Computed values

Within DFT (PBEsol), RuCoNi2Si8 (P4mm) (-3% biaxial strain in the (100) plane) is found to have a lattice constant c of 10.70 Å, a theoretical density of 5.408 g/cm^3, a ⟨dNN⟩ of 2.286 Å, a distance from cobalt to the closest atom in its first coordination shell of 2.229 Å, a maximum first-shell bond length around cobalt of 2.334 Å and a strain component in the direction normal to (100) of 2.983 %.
Nb3NiZn (I4mm) (+0.8% uniaxial strain along [100]) was studied in DFT (PBE), where its lattice constant c equals 14.71 Å, its theoretical density equals 8.356 g/cm^3, its ⟨dNN⟩ equals 2.722 Å, its distance from nickel to the closest atom in its first coordination shell equals 2.661 Å, its maximum first-shell bond length around nickel equals 3.318 Å and its average lateral strain equals -0.298 %.
SnGeTe2 (P4/mmm) (+2% biaxial strain in the (100) plane) was studied in DFT (PBEsol), where its lattice constant c equals 6.245 Å, its theoretical density equals 6.316 g/cm^3, its ⟨dNN⟩ equals 3.067 Å, its distance from tin to the closest atom in its first coordination shell equals 3.067 Å, its maximum first-shell bond length around tin equals 3.122 Å and its strain component in the direction normal to (100) equals -1.121 %.
Within DFT (PBE), rhombohedral MnFe2Si (No. 166) (-2% biaxial strain parallel to (11-20)) (remark: doubtful) is found to have a lattice constant c of 9.503 Å, a theoretical density of 7.609 g/cm^3, a ⟨dNN⟩ of 2.357 Å, a distance from iron to the closest atom in its first coordination shell of 2.357 Å, a maximum first-shell bond length around iron of 2.812 Å and a strain component in the direction normal to (11-20) of 1.314 %.